Computed values

crystal & case & theory & remark & result \\
\hline
2×1-reconstructed Si(100) with OH and H sharing each dimer and no alternation of the OH side along the row & reaction O-H* + O-Si(SiCl3)Cl2* → (O)2Si(SiCl3)Cl* + HCl (later ligand exchange; following O-H* + Si2Cl6 → O-Si(SiCl3)Cl2* + HCl; the grafted Si is bonded to one O of the surface; SiCl3 = trichlorosilyl), 1.18 nm² slab cell & ωB97M-V//r2SCAN+rVV10 & r2SCAN+rVV10 missed its lab check on barriers; may be largely strain & energy barrier 1.05 eV; E$_a$,rev (from adsorbed products) 0.38 eV \\
α-cristobalite SiO$_2$(101) with 4.9 single Si-OH groups per nm² & reaction O-ZrCl3* + H2O + H2O → O-ZrCl2(OH)* + HCl + H2O (co-reactant's ligand exchange; following O-H* + ZrCl4 → O-ZrCl3* + HCl; the grafted Zr is bonded to one O and one OH of the surface), 1.63 nm² slab cell & ωB97M-V//r2SCAN+rVV10 with a CCSD(T) cluster correction & r2SCAN+rVV10 missed its lab check on barriers & energy barrier measured from the adsorbed state 1.48 eV; transition-state energy relative to the separated reactants -0.29 eV; E$_a$,rev (from adsorbed products) 0.25 eV; overall energy barrier including desorption (largest rise from any state to a later one) 2.01 eV \\